Simulation summary

Sc2Ti2Sn2N (I4/mmm, no. 139) was studied in DFT (r2SCAN), where its 5p orbital population per Sn atom (occupied states) equals 3.3, its mean energy of the filled tin 5p states measured from the Fermi level equals -2.60 eV, its 2p orbital population per N atom (occupied states) equals 4.2 and its mean energy of the filled nitrogen 2p states measured from the Fermi level equals -5.14 eV.
Ag4Au4Al (I4/mmm) was studied in DFT (r2SCAN), where its K_0 equals 127 GPa.
HfCo4Rh (F-43m, no. 216) was studied in DFT (r2SCAN), where its shear modulus equals 77.4 GPa, its Young modulus equals 207 GPa, its transverse contraction ratio equals 0.33, its theoretical density equals 11.2 g cm⁻³, its bulk modulus B equals 208 GPa and its Ranganathan–Ostoja-Starzewski anisotropy index equals 0.01.
Within r2SCAN+rVV10, RbTmBr4 (C2/c, no. 15) is found to have a mean Bader effective charge Q_B of Rb of 0.87 e, a mean Bader effective charge Q_B of Tm of 2.03 e and a mean Bader effective charge Q_B of Br of -0.73 e.
Within DFT (r2SCAN), CaYIn4 (Pmmm, no. 47) is found to have an avg. Bader vol. (Ca) of 15.3 Å3, an avg. Bader vol. (Y) of 19.0 Å3 and an avg. Bader vol. (In) of 30.2 Å3.
Within DFT (r2SCAN), hafnium lead carbide (P63/mmc, no. 194) is found to have a ħω_p (intraband, unscreened) of 5.35 eV, a smallest eigenvalue of the unscreened plasma frequency tensor of 2.96 eV, a lowest plasmon excitation energy of 15.70 eV, a solar absorptance at zero transmittance of 44 %, a T_vis of a 10 nm film of 28 % and a width of the energy range where the principal components of Re ε differ in sign of 0.00 eV.
Within DFT (r2SCAN), YAuZn4 (P-6m2) is found to have an elastic constant C11 of 154 GPa, an elastic constant C12 of 73.2 GPa, an elastic constant C13 of 67.9 GPa, an elastic constant C33 of 194 GPa and an elastic constant C44 of 53.4 GPa.
Within r2SCAN+rVV10, Rb2Np2PuTe6 (C2/m) is found to have a DOS at the Fermi level (SOC included) of 0.41 per eV per atom.
Within DFT (r2SCAN), Sr2PdGa5 (Cmcm, no. 63) is found to have a theoretical energy band gap of 0.0 eV.
WCrIr6 (P-6m2, no. 187) was studied in DFT (r2SCAN), where its DOS(E_F) equals 0.61 per eV per atom.
Sc2NbCo2 (Immm, no. 71) was studied in DFT (r2SCAN), where its elastic constant C11 equals 159 GPa, its elastic constant C12 equals 129 GPa, its elastic constant C13 equals 73.8 GPa, its elastic constant C22 equals 212 GPa, its elastic constant C23 equals 56.8 GPa and its elastic constant C33 equals 158 GPa.
BaPt2Sb2 (P4/nmm, no. 129) was studied in DFT (r2SCAN), where its orbital-resolved DOS at E_F for Ba 5d (eV⁻¹ per Ba atom) equals 0.49, its orbital-resolved DOS at E_F for Pt 5d (eV⁻¹ per Pt atom) equals 0.42, its orbital-resolved DOS at E_F for Sb 5s (eV⁻¹ per Sb atom) equals 0.075 and its orbital-resolved DOS at E_F for Sb 5p (eV⁻¹ per Sb atom) equals 0.52.
Within DFT (r2SCAN), EuPt4Ag (F-43m, no. 216) is found to have a Eu magnetic moment of 6.64 μ_B and an Ag magnetic moment of 0.03 μ_B.
Within DFT (r2SCAN), Y2Ni4Al3 (Cmce, no. 64) is found to have a 4d orbital population per Y atom (occupied states) of 2.2, a mean energy of the filled yttrium 4d states measured from the Fermi level of -2.55 eV, a 3d orbital population per Ni atom (occupied states) of 8.9, a mean energy of the filled nickel 3d states measured from the Fermi level of -2.05 eV, a 3p orbital population per Al atom (occupied states) of 2.4 and a mean energy of the filled aluminum 3p states measured from the Fermi level of -3.10 eV.
C5H4NBr3 (C2/m, no. 12) was studied in r2SCAN+rVV10, where its elastic constant C46 equals 0.5 GPa.
Within r2SCAN+U, LuMnO3 (Pnma) is found to have an electric field gradient V_zz at Lu of -17.5 ×10²¹ V/m², an asymmetry parameter of the electric field gradient at Lu of 0.23, a magnitude of e²qQ/h at the Lu site of 1478 MHz, a highest Lu NQR frequency of 315 MHz, an electric field gradient V_zz at Mn of -1.14 ×10²¹ V/m² and an asymmetry parameter of the electric field gradient at Mn of 0.42.
Within DFT (r2SCAN), La2InSn (Amm2) is found to have a 5p orbital population per In atom (occupied states) of 2.2, a mean energy of the filled indium 5p states measured from the Fermi level of -1.61 eV, a 5s orbital population per Sn atom (occupied states) of 1.3, a mean energy of the filled tin 5s states measured from the Fermi level of -7.25 eV, a 5p orbital population per Sn atom (occupied states) of 2.9 and a mean energy of the filled tin 5p states measured from the Fermi level of -1.92 eV.
Within DFT (r2SCAN), La2MnRh3As4 (P-4m2, no. 115) is found to have a volume dependence of the magnetic moment, ∂ln m/∂ln V of 0.53 and a bulk modulus B of 121 GPa.
Ta4Co5As5 (I-4) was studied in r2SCAN shifted to the HSE06 gap, where its index of refraction at 589 nm for light polarized perpendicular to the c-axis equals 4.86 and its refractive index n_c at 589 nm equals 4.94.
Ag3SnBr2F6 (C2/m, no. 12) was studied in DFT (r2SCAN), where its total spin moment (SOC included) equals 0.80 μB per formula unit.
Within DFT (r2SCAN), Pb2TmSbO6 (C2/c, no. 15) (remark: 4f levels left out) is found to have a band-gap shift per unit pressure of -17.7 meV/GPa, a theoretical band-gap deformation potential dE_g/d ln V of 2.22 eV, a theoretical direct-gap volume deformation potential a_V of 2.22 eV and a bulk modulus B of 126 GPa.
Within DFT (r2SCAN), BaThN2 (P63/mmc, no. 194) is found to have an E_above_hull of 0.0 meV atom⁻¹, a cohesive energy (E_coh) of 5.81 eV per atom, a theoretical density of 8.40 g cm⁻³ and a ΔH_f (incl. SOC) of -1.428 eV per atom.
NbV3O8 (Cm, no. 8) was studied in r2SCAN+U, where its shear modulus equals 56.2 GPa, its Young modulus equals 151 GPa, its transverse contraction ratio equals 0.35, its theoretical density equals 4.25 g cm⁻³, its bulk modulus B equals 166 GPa and its Ranganathan–Ostoja-Starzewski anisotropy index equals 0.60.
Within r2SCAN with spin–orbit coupling, sodium zinc orthophosphate (P21/c, no. 14) is found to have a r²SCAN energy gap with spin-orbit interaction of 4.57 eV.
HoP3O9 (Cc, no. 9) was studied in DFT (r2SCAN), where its E_f equals -2.7 eV per atom.
CsAgMoCl6 (P312, no. 149) was studied in r2SCAN+U+rVV10, where its mean Bader effective charge Q_B of Cs equals 0.90 e, its mean Bader effective charge Q_B of Ag equals 0.66 e, its mean Bader effective charge Q_B of Mo equals 2.00 e and its mean Bader effective charge Q_B of Cl equals -0.59 e.
Sr6P3F (Cmc21, no. 36) was studied in hybrid DFT (HSE06), where its theoretical energy band gap equals 0.0 eV.
Within r2SCAN+rVV10, NaCaSb (P-62m, no. 189) is found to have a m_e* of 0.35 m₀.
Within r2SCAN+rVV10, K3InPa2Te6 (C2/m, no. 12) is found to have an atomic volume of 37 Å^3/atom.
K4CdV5O15Cl (P4, no. 75) was studied in DFT (r2SCAN), where its shear modulus equals 19.6 GPa, its Young modulus equals 50.3 GPa, its transverse contraction ratio equals 0.28, its theoretical density equals 3.01 g cm⁻³, its bulk modulus B equals 32.5 GPa and its Ranganathan–Ostoja-Starzewski anisotropy index equals 1.3.
Zr5TaFe4 (P4/mmm) was studied in DFT (r2SCAN), where its K_0 equals 123 GPa.
Within DFT (r2SCAN), YNi (Cmcm) is found to have a R(450 nm) of 56 %, a R(550 nm) of 58 %, a R(633 nm) of 61 % and a R(650 nm) of 61 %.